First-principles data

MgV₂O₂(PO₄)₂ (No. 1) by r2SCAN+U => elastic constant (C24) 13.0 GPa, elastic constant (C25) 7.7 GPa, elastic constant (C26) -3.2 GPa, elastic constant (C34) 1.4 GPa, elastic constant (C35) -1.9 GPa, elastic constant (C36) 15.4 GPa
Hf2PtAl2 (P4/mbm) by r2SCAN meta-GGA => unscreened plasma energy of free electrons 2.50 eV, least unscreened plasma energy over polarisations 2.32 eV, lowest plasmon 16.50 eV, sunlight absorbed by an opaque piece 50 %, daylight through a 10 nm film 21 %, width of hyperbolic range 0.00 eV
Ca₂Ir₃Ge (No. 166), 193Ir nuclear gamma resonance (NGR) spectrum by r2SCAN meta-GGA => isomer shift against Ir metal (Ir) 0.49 mm/s
Ca₃IrC₄ (No. 12) by r2SCAN meta-GGA => states at Fermi level with spin-orbit coupling 0.24 per eV per atom, cohesive energy with spin-orbit coupling 5.67 eV/atom
Ti₂WC₃ (No. 12) by r2SCAN meta-GGA => mean Bader charge (Ti) 1.78 e, mean Bader charge (W) 1.77 e, mean Bader charge (C) -1.77 e
Ca₃HgI₈ (No. 166) by r2SCAN+rVV10 => mean Bader charge (Ca) 1.52 e, mean Bader charge (Hg) 0.55 e, mean Bader charge (I) -0.64 e
NdMg₂Ni₉ (No. 166) by r2SCAN meta-GGA => site moments without 4f moments (Nd) -0.05 μB
Ca₃Rh₇B₂ (No. 166) by r2SCAN meta-GGA => width of hyperbolic range 0.00 eV, mean interband ε2 from 800 to 2500 nm 57